* MgCd2Zn2Se5 (R3m): DFT (LDA) hole effective mass (harmonic mean over directions) 0.231 m0
* IrSn3Pb (Aem2): DFT-r2SCAN ρ_calc 10.36 g/cm³, mean NN distance 2.783 angstrom, cell length a 5.797 angstrom, b-axis lattice constant 9.216 angstrom, unit-cell parameter c 9.062 angstrom, average distance between Sn and its 2 nearest neighbours 2.762 angstrom
* Nb2Sn3S6Se4 (P1), In-on-Sn substitution (InSn) (next to 4 S and 2 Se), substituted fraction x = 1/6: HSE06+D3(BJ) theoretical ε(lowest unoccupied) − ε(highest occupied) 0.000 eV
* SiSe (Cmc21): HSE06+D3 (remark: doubtful) mean atomic volume 25 Å³ per atom